Calculated properties

zinc-blende GaAs (F-43m), Mg on Ga's site next to O on As's site, charge -2 by r²SCAN (remark: such values missed their lab check; one k-point can split like atoms by about 0.3 eV) → initial-state chemical shift of the arsenic 3d binding energy for one atom 3.0 Å from the centre of the defect, referenced to the perfect lattice -0.89 eV, average change in arsenic 3d binding energy from its perfect-crystal value for 2 atoms 3.5 Å from the defect center (initial-state approximation) -0.91 eV, average change in arsenic 3d binding energy from its perfect-crystal value for 2 atoms 3.8 Å from the defect center (initial-state approximation) -0.44 eV, average change in arsenic 3d binding energy from its perfect-crystal value for 2 atoms 3.9 Å from the defect center (initial-state approximation) -0.32 eV, As 3d BE(defective) − BE(pristine), initial state only, 2-atom mean for the lower-valued of 2 kinds of site at 4.5 Å from the defect centre -0.72 eV, initial-state As 3d core-level binding energy shift relative to the pristine crystal, averaged over 2 atoms at 4.5 Å from the defect center (higher value of 2 inequivalent site types at that distance) -0.31 eV
cubic BAs, defect pair of an As-on-B antisite defect and substitutional C on the As site, defect charge of -1 by r²SCAN (remark: such values missed their lab check; one k-point can split like atoms by about 0.3 eV) → initial-state chemical shift of the arsenic 3d binding energy for one atom 1.1 Å from the centre of the defect, referenced to the perfect lattice -0.24 eV, initial-state chemical shift of the arsenic 3d binding energy for one atom 3.1 Å from the centre of the defect, referenced to the perfect lattice -0.02 eV, average change in arsenic 3d binding energy from its perfect-crystal value for 2 atoms 3.2 Å from the defect center (initial-state approximation) -0.39 eV, average change in arsenic 3d binding energy from its perfect-crystal value for 3 atoms 3.3 Å from the defect center (initial-state approximation) -0.40 eV, average change in arsenic 3d binding energy from its perfect-crystal value for 2 atoms 3.4 Å from the defect center (initial-state approximation) -0.40 eV, As 3d BE(defective) − BE(pristine), initial state only, 2-atom mean for the lower-valued of 2 kinds of site at 3.9 Å from the defect centre -0.54 eV